Calculated properties

Compound  Symmetry  Functional  Result
C₄H₆O₂N₂  P2₁/c  r2SCAN+rVV10  stiffness matrix element C11 29.1 GPa; stiffness matrix element C12 12.6 GPa; stiffness matrix element C13 27.4 GPa; stiffness matrix element C22 36.4 GPa; stiffness matrix element C23 11.2 GPa; stiffness matrix element C33 61.3 GPa
Y₄AuAsTe₂  P2/m  r2SCAN+rVV10  stiffness matrix element C44 45.1 GPa; stiffness matrix element C55 45.5 GPa; stiffness matrix element C66 34.2 GPa; stiffness matrix element C15 -16.3 GPa; stiffness matrix element C25 22.9 GPa; stiffness matrix element C35 -0.2 GPa
Ba₂FeScO₅  Cmc2₁  r2SCAN+U  stiffness matrix element C11 193 GPa; stiffness matrix element C12 58.1 GPa; stiffness matrix element C13 49.2 GPa; stiffness matrix element C22 110 GPa; stiffness matrix element C23 80.9 GPa; stiffness matrix element C33 107 GPa
KClF6  R-3  DFT-r2SCAN  stiffness matrix element C15 -0.6 GPa
C₁₅H₁₁NOS₂  P-1  r2SCAN+rVV10  stiffness matrix element C44 7.8 GPa; stiffness matrix element C55 5.3 GPa; stiffness matrix element C66 5.5 GPa; stiffness matrix element C14 -2.0 GPa; stiffness matrix element C15 1.8 GPa; stiffness matrix element C16 -0.4 GPa
BaIr₂Si₉  C2/c  DFT-r2SCAN  stiffness matrix element C44 78.6 GPa; stiffness matrix element C55 92.7 GPa; stiffness matrix element C66 81.7 GPa; stiffness matrix element C15 1.7 GPa; stiffness matrix element C25 -2.4 GPa; stiffness matrix element C35 -2.5 GPa
Ba₂MoO₅  Pna2₁  DFT-r2SCAN  stiffness matrix element C44 43.5 GPa; stiffness matrix element C55 31.4 GPa; stiffness matrix element C66 45.7 GPa
Fe₂CoPt₄Cu  P4mm  DFT-r2SCAN  stiffness matrix element C11 390 GPa; stiffness matrix element C12 99.4 GPa; stiffness matrix element C13 177 GPa; stiffness matrix element C33 294 GPa; stiffness matrix element C44 106 GPa; stiffness matrix element C66 51.2 GPa
TlBaVO₄  Pnma  DFT-r2SCAN  stiffness matrix element C44 5.0 GPa; stiffness matrix element C55 31.0 GPa; stiffness matrix element C66 23.3 GPa
NiSbAs  Pmn2₁  DFT-r2SCAN  stiffness matrix element C11 157 GPa; stiffness matrix element C12 51.7 GPa; stiffness matrix element C13 107 GPa; stiffness matrix element C22 226 GPa; stiffness matrix element C23 64.8 GPa; stiffness matrix element C33 146 GPa
Sc₂Pt₂Ga₃Si  Cm  DFT-r2SCAN  stiffness matrix element C11 261 GPa; stiffness matrix element C12 82.2 GPa; stiffness matrix element C13 79.4 GPa; stiffness matrix element C22 241 GPa; stiffness matrix element C23 123 GPa; stiffness matrix element C33 183 GPa
C₁₈H₅₄B₂P₂Si₄  P-1  r2SCAN+rVV10  stiffness matrix element C45 -2.1 GPa; stiffness matrix element C46 1.3 GPa; stiffness matrix element C56 -1.4 GPa